First-principles data

CH₄* dissociation to CH₃* + H* at the (100) surface of rhodium by rev-vdW-DF2 (remark: this method missed its lab check) -> Ea from the adsorbed reactant 0.47 eV, transition-state energy relative to the gas-phase reactant 0.32 eV
amorphous In-Ga-Zn oxide (In:Ga:Zn = 3:1:2), O atom (bonded to 2 In and 2 Zn; 2.48 Å from the defect) at interstitial H (charge +1; as a hydroxyl; nearest metals In at 2.5 Å, Ga at 2.5 Å, In at 2.6 Å, In at 2.7 Å and Zn at 2.8 Å) by r2SCAN (remark: not checked against measurements; a learned potential made the glass; without the cell's charged background, about 0.2 eV higher per unit of positive charge; with the core hole its sign may differ) -> initial-state contribution to the O 1s binding energy shift from the average over O atoms in the defect-free film -0.45 eV, O 1s BE shift (initial state only, same atom, defective minus pristine) 0.02 eV
substitutional B at the Ti site 3.1 Å below the Si/Ti-terminated TiSi(210) surface, axes b < c < a, B relaxes off the site by rev-vdW-DF2 (remark: metastable, as the impurity lies lower away from the site) -> height of B relative to the top atomic plane of the clean surface -3.46 Å, shift of B from its lattice site 1.04 Å, d_min(B–Si) 1.96 Å, d_min(B–Ti) 2.35 Å, Bader net atomic charge Q(B) -1.46 e, maximal displacement magnitude among host atoms 1.05 Å
MgO, Ti atom occupying a Mg lattice site complexed with a N atom occupying an O lattice site, charge +1, atom: Ti with 1 N at 1.82 Å and 5 O at 2.04 to 2.25 Å, part of the defect by r²SCAN ΔSCF (remark: such values missed their lab check, which had only other elements) -> ΔEB(Ti 2p) relative to Ti_Mg (q = +2) -1.57 eV, initial-state term of ΔEB(Ti 2p) (reference: Ti on the Mg site, defect charge +2) -1.73 eV, Ti 2p XPS shift due to final-state effects (referenced to titanium substituting for magnesium in the +2 charge state) 0.16 eV
clean RuO₂(110) surface, ordered monolayer of the sulfonic acid C4H10O3S (R-SO3H → RSO3* + H*, R = butyl, H* on a surface anion), 3.4 molecules per nm², 2 per cell by rev-vdW-DF2 (remark: this kind of calculation missed its lab check; r2SCAN+rVV10's magnetism here may be an artefact; such changes were mostly too negative; without spin, though the layer may be magnetic) -> coating-induced work function change 0.02 eV
a-Si₂N₂O with 1.7 NH₂/nm², 3.4 OH/nm² and 3.4 NH/nm², C atom (bonded to 2 H and 2 C; one of 2 alike) of intact adsorbed butanal, coverage 0.85 per nm² by HSE06 ΔSCF on r²SCAN+rVV10 geometries (remark: not checked against measurements; one small patch, and a learned potential made the glass; the surface is metastable, as it has a lower form) -> core-level C 1s binding-energy shift (relative to C bonded to 2 H and 2 C in gaseous butanal, a mean over 2 such atoms) -0.92 eV
amorphous ternary oxide containing indium and zinc in a mole ratio of 1 to 2, Zn atom (neighbours O at 1.92, 1.95 and 1.99 Å; H at 1.63 Å; nearest metal Zn at 2.80 Å; 1.63 Å from the defect) at an O vacancy holding one H (charge -1; as H on metal; the missing O was bonded to 4 Zn; nearest metals Zn at 1.8 Å, Zn at 1.8 Å, Zn at 2.0 Å, Zn at 2.1 Å and Zn at 2.9 Å) by LAK on r²SCAN geometries (remark: such values missed their lab check; a learned potential made the glass; it may ionize in a larger cell; metals trap two of the electrons, and in HSE06 such forms are almost never as stable as charge +1; the sign means little, as η is near 1) -> ⁶⁷Zn NMR quadrupolar coupling parameter C_Q -10.4 MHz, asymmetry parameter of the nuclear quadrupole interaction 0.97
Al₃Ni₂ (P3̄m1), random distribution of interstitial oxygen, 6.0 per 100 lattice sites, begun near sites of Ni, with those atoms pushed between the sites instead by PBEsol (remark: not fully relaxed) -> density of states at the Fermi level 0.31 states/(eV atom)
amorphous ternary oxide containing indium and gallium in a mole ratio of 1 to 1, O atom (bonded to 2 In and 1 Ga; 2.41 Å from the defect) at interstitial H (charge -1; as H on metal; nearest metals Ga at 1.6 Å, In at 2.0 Å, Ga at 2.7 Å, In at 2.7 Å and Ga at 3.3 Å) by LAK on r²SCAN geometries (remark: such values missed their lab check; a learned potential made the glass; usually not the lowest form at this charge) -> ¹⁷O NMR quadrupolar coupling parameter C_Q 3.46 MHz
surface-hydroxylated m-HfO₂(1̄11) (2.3 OH_t and 2.3 OH_br per nm²), surface Hf atom (bonded to 6 O, and to O of the adsorbate; 1.6 Å below the adsorbate-free surface's top heavy atom) beside the adsorbed product of the step O-Sn(NMe2)3* + H2O → O-Sn(NMe2)2(OH)* + HNMe2 (earlier: Sn(NMe2)4 binds at O-H and loses NMe2 as HNMe2), coverage 0.76 per nm² by r²SCAN+rVV10 (remark: the product may have lower forms) -> smallest bonded Hf–O distance 2.02 Å, longest Hf–O bond 2.24 Å, Hf–O bond length to the adsorbate 2.18 Å
C dangling bond on a top-layer C_Si antisite back-bonded to three C atoms near the polar-face SiO₂/4H-SiC interface (model 4), 0.9 Å into the 4H-SiC from interface 1, the Si face, (0001), of 4H-SiC against SiO2, total charge 0, reaction: C-Cl + H2O → C-OH + HCl by r²SCAN + transition-state theory with a kT/h prefactor (remark: one path at one site in one model; an end point may not be fully relaxed; not checked against measurements) -> log10 k_−1 (k_−1 in s⁻¹, reverse step, ZPE-corrected) at 125 °C -14.6, log10 k_−1 (k_−1 in s⁻¹, reverse step, ZPE-corrected) at 400 °C -3.1
Pt, vacancy-assisted diffusion of substitutional Sn on Pt sites, path: the lowest for long-range travel by RPBE -> diffusion energy barrier 1.20 eV
oxygen-doped P6₃mc AlN with 1.39% substitution on the nitrogen sublattice (6.7×10²⁰ dopant atoms/cm³), periodic array of neutral dopants, at the undoped r2SCAN lattice, no spin-orbit coupling by TASK on r²SCAN geometries (remark: not checked against measurements; the sampled k-points may miss some valleys) -> Fermi level relative to the conduction band minimum of the undoped host at the same electron concentration with a jellium background 0.718 eV
transition structure of the aqueous acid hydrolysis (H₃O⁺) of Zr-O in the Zr(OH)₃-OZr(OH)₃ model cluster of ZrO₂, 3 further explicit waters, etchant at 1 mol/L, hydrolysis; at this point: Zr-O breaks by ωB97M-V/SMD//B3LYP-D4 -> bond order (Wiberg) of the Zr–O linkage to the departing fragment 0.06
clean NiAl(110) surface, ordered monolayer of the amine C6H7N (R-NH2 → RNH2*, R = phenyl), 4.33 molecules per nm², 2 per cell by rev-vdW-DF2 -> avg. no. of bonds to substrate 1 per molecule, average distance from the adsorbate's N to the surface Al atoms it is bonded to 2.23 Å
cod adsorbed on Ir(100), cod: 1,5-cyclooctadiene by optB88-vdW//rev-vdW-DF2 (remark: the same calculation in rev-vdW-DF2 missed its lab check) -> adsorption energy E_ads (negative = bound) -2.72 eV, E_f (vs. CH₄(g), H₂(g)) 5.41 eV
hydroxylated wurtzite ZnO(0001), with 5.6 bridging OH per nm², surface O atom (bonded to 3 Zn, and to In of the adsorbate; level with the adsorbate-free surface's top heavy atom) beside the adsorbed product of the step O-H* + InMe2(dmp) → O-InMe(dmp)* + CH4 (dmp = 3-dimethylaminopropyl), coverage 0.92 per nm² by r²SCAN ΔSCF on r²SCAN+rVV10 geometries (remark: its lab check passed, but had no case like this; the slab has an unscreened polarization field; the product may have lower forms) -> core-hole screening contribution to the O 1s BE shift relative to the substrate signal -0.18 eV
a bilayer of GaSe-type GaInS2 (S-Ga-In-S from the bottom) on SnS2 in AbC BaaB stacking, sites lettered from the bottom, anions in capitals, strained to a common lattice by LDA (remark: not checked against measurements) -> energy relative to AbC AccA stacking 4.65 meV per unit cell, spacing of the atomic planes bounding the van der Waals gap 2.874 Å, electrostatic potential jump from the vacuum below to the vacuum above -395.8 mV, rigid-layer shear (C) mode frequency 18.7 cm^-1, ω_LBM (rigid layers) 30.1 cm^-1
Al₂Au (Fm3̄m), Na atom occupying an Al lattice site by r2SCAN -> q_Bader(Na) 0.76 e, atomic magnetic moment of sodium 0 μB, relaxation volume 8.4 Å3, minimum Na-Au distance 2.73 Å, minimum Na-Al distance 3.05 Å
GaN, Mn atom occupying a Ga lattice site complexed with a Ca atom occupying a Ga lattice site, charge +1, spin 1, about Cs symmetry, nucleus: Ga with 4 N at 1.91 to 2.02 Å, 3.25 Å from the atom with the most spin, mean of 2 alike by HSE06 (remark: the isotropic part lacks core polarization) -> ⁶⁹Ga isotropic hyperfine coupling 24.6 MHz, axial hyperfine coupling constant b of ⁶⁹Ga (with A∥ = a + 2b) 2.05 MHz
rhombohedral Bi2Se3 (R-3m), interstitial Cr by r²SCAN+rVV10 with HSE06 band edges (remark: a lower state may be missing; this method missed its lab check on levels) -> E_ZPL (electron capture, initial charge +3) 0.42 eV, Franck–Condon relaxation energy on electron trapping by the +3 charge state 0.20 eV, classical NMP barrier (e⁻ capture, initial charge state +3) 0.07 eV
formation of SiH₂(OH)(ONH₂) and PH₃ from NH₂OH and SiH₂(OH)(PH₂) in aqueous solution, undissociated molecules at 1 mol/L in pure water, no explicit solvent by ωB97M-V/SMD//B3LYP-D4 (remark: checked against only a few measurements) -> ΔG of reaction (25 °C) -77.1 kJ mol⁻¹, ΔE_rxn (electronic) -73.9 kJ mol⁻¹
F⁻-mediated splitting of GeH₂(SiH₃)-OH (SiGe model cluster) at its Ge–O bond under aqueous conditions, 3 further explicit waters, etchant at 1 mol/L, associative path by DLPNO-CCSD(T)/CBS//B3LYP-D4 plus ωB97M-V/SMD solvation (remark: this method missed its lab check; the change with temperature is unreliable; rough, as its top isn't a saddle) -> log10(k_Eyring/s⁻¹) per bond at 80 °C with 1 mol/L etchant -2.3
acetic acid-aided breaking of the Si-N bond in Si(OH)₃-N(SiH₃)₂, a cluster representing silicon nitride, by water in aqueous solution, 3 further explicit waters, etchant at 1 mol/L, associative path by ωB97M-V/SMD//B3LYP-D4 (remark: this method missed its lab check) -> ΔG(separated reactants → reactant complex) at 25 °C 9.9 kJ mol⁻¹, G(TS1) − G(separated reactants) for Si–O formation at 25 °C 76.9 kJ mol⁻¹, ΔG of the adduct intermediate with respect to the separate reactants at 25 °C 54.9 kJ mol⁻¹, G(product complex) − G(separated reactants) at 25 °C -9.7 kJ mol⁻¹